First-principles data

hydroxylated m-HfO2(-111) with terminal and bridging OH coverages of 2.3 and 2.3 nm⁻², F atom (in F5W; bonded to W; F-W 1.84 Å) of the adsorbed product of the step O-H* + WF6 → O-WF5* + HF, coverage 0.76 per nm² / r2SCAN ΔSCF on r2SCAN+rVV10 geometries (remark: its lab check passed, but had no case like this; the product may have lower forms) / core-level F 1s binding energy (from the vacuum level of the adsorbate-free surface, calibrated to one measured line) 690.23 eV
(0001) surface of β-Si3N4 with NH2 and NH coverages of 6.0 and 6.0 nm⁻², F atom (bonded to Si; one of 2 alike) of intact adsorbed SiF2, coverage 0.67 per nm² / r2SCAN ΔSCF on r2SCAN+rVV10 geometries (remark: its lab check passed, but had no case like this; at best metastable, as a reacted form is lower) / core-level F 1s binding energy (from the vacuum level of the adsorbate-free surface, calibrated to one measured line) 689.29 eV
Cl-terminated Si(100)-(2×1) (one Cl per dimer atom), F atom (bonded to Si of the surface; F-surface Si 1.65 Å) of reacted NF3 (split into N (on Si) and 3 × F (on Si)), coverage 0.85 per nm² / HSE06 ΔSCF on r2SCAN+rVV10 geometries (remark: other products may be lower) / core-level F 1s binding energy (from the vacuum level of the adsorbate-free surface, calibrated to one measured line) 691.33 eV
bare (0001) surface of α-Al2O3, F atom (bonded to Al of the surface; one of 2 alike) of reacted SiF2 (split into Si (on O) and 2 × F (on Al)), coverage 0.73 per nm² / HSE06 ΔSCF on r2SCAN+rVV10 geometries (remark: its lab check passed, but had no case like this; other products may be lower) / core-level F 1s binding energy (from the vacuum level of the adsorbate-free surface, calibrated to one measured line) 688.82 eV